DFT results

formula & symmetry & case & theory & result \\
\hline
Al$_{3}$Ni$_{5}$ & Cmmm & $\mathrm{Fe_{Al}}$ center (next to 4 Al and 8 Ni), 1 out of 12 & r2SCAN & substitution energy E$_{sub}$ 1.41 eV \\
CN$_{2}$VW$_{2}$ & P3m1 & neutral $\mathrm{O_{i}}$ center, periodic cell with 24 atoms & PBEsol & density of states within about 0.4 eV of the Fermi energy 0.359 states/eV per atom \\
CCoCuLa$_{2}$ & P4/mmm & neutral $\mathrm{Vac_{Co}}$ center, periodic cell with 30 atoms & PBEsol & density of states within about 0.4 eV of the Fermi energy 0.710 states/eV per atom \\
(100) Ba$_{2}$O surface & P4/nmm & slab thickness = 10.1 Å & r²SCAN+SOC & surface energy σ 0.28 J/m^2 \\
AuGa$_{2}$Sc$_{3}$ & P4/mmm & - & HSE06 & theoretical band gap 0.00 eV \\
(10-10) Ag$_{2}$La$_{6}$Zn surface & P-3m1 & slab thickness = 14.1 Å & r²SCAN+rVV10 & surface energy σ 0.93 J/m^2 \\
AuAg2In & P-3m1 & (11-20) surface, 9.1 Å film & PBEsol & vacuum work function 4.35 eV \\
AsCaNi$_{2}$Si & I4mm & - & r²SCAN+SOC & density of states within about 0.4 eV of the Fermi energy 0.594 states/eV per atom \\
CoNi$_{2}$Si$_{4}$V$_{2}$ & P3m1 & $\mathrm{Au_{Ni}}$ center (next to 2 Si and 6 V), 1 out of 8 & PBEsol & a-axis lattice constant 3.671 Å; lattice parameter c 10.41 Å; average distance from the dopant site to its 8 nearest neighbors 2.737 Å; per-atom volume change ΔV/V$_{0}$ 2.135 % \\
Nb3Ru & P4/mmm & Ti substituting for Nb (next to 8 Nb), 1 in 24 & r²SCAN+D3(BJ) & density of states within about 0.4 eV of the Fermi energy 0.601 states/eV per atom \\
LaP$_{2}$PdRh & - & thin film exposing the (100) face, thickness: approx. 8 Å, indexing: ordered cell & HSE06 & theoretical band gap 0.00 eV \\
TiTe & P4/nmm & neutral Ti-on-Te antisite, 32-atom cell, Ti-rich & rVV10 & ΔE$_{f}$ 1.21 eV \\